Computed values

| formula | system | functional | remark | result |
|---|---|---|---|---|
| low-density a-InGaZnO4 (ρ = 5.24 g/cm³) | Zn atom (bonded to 4 O; 3.49 Å from the defect) at an O vacancy (charge 0; the missing O was bonded to 2 Ga and 1 Zn; nearest metals Ga at 1.4 Å, Ga at 1.6 Å, Zn at 2.2 Å, Ga at 3.3 Å and In at 3.3 Å) | LAK on r2SCAN geometries | such values missed their lab check; a learned potential made the glass | nuclear quadrupole coupling constant C_Q of ⁶⁷Zn 28.7 MHz |
| non-crystalline In-Zn oxide of metal composition In:Zn = 1:2 | Zn atom (bonded to 4 O; 3.45 Å from the defect) at interstitial H (charge +1; as a hydroxyl; nearest metals Zn at 2.4 Å, Zn at 2.6 Å, Zn at 2.6 Å, In at 2.7 Å and In at 2.8 Å) | r²SCAN | such values missed their lab check; a learned potential made the glass | nuclear quadrupole coupling constant C_Q of ⁶⁷Zn 22.0 MHz; asymmetry parameter η of the electric field gradient tensor 0.62 |
| In-Ga-Zn oxide (amorphous, 1:3:2 metal atomic ratio) | Zn atom (bonded to 5 O; 3.61 Å from the defect) at an O vacancy (charge +2; the missing O was bonded to 2 Ga and 1 Zn; nearest metals Ga at 2.3 Å, Zn at 2.7 Å, Ga at 3.2 Å, Ga at 3.4 Å and Zn at 3.5 Å) | HSE06 on r2SCAN geometries | such values missed their lab check; a learned potential made the glass | nuclear quadrupole coupling constant C_Q of ⁶⁷Zn 5.3 MHz |
| In-Ga-Zn oxide (amorphous, 1:3:6 metal atomic ratio) | Zn atom (bonded to 4 O; to 5 O without the defect; 2.88 Å from the defect) at an O vacancy holding one H (charge -1; as H on metal; the missing O was bonded to 2 Ga and 2 Zn; nearest metals Ga at 1.8 Å, Ga at 2.2 Å, Zn at 2.4 Å, Zn at 2.6 Å and Zn at 2.9 Å) | r²SCAN | such values missed their lab check; a learned potential made the glass; metals trap two of the electrons, and in HSE06 such forms are almost never as stable as charge +1 | nuclear quadrupole coupling constant C_Q of ⁶⁷Zn 33.6 MHz; asymmetry parameter η of the electric field gradient tensor 0.20 |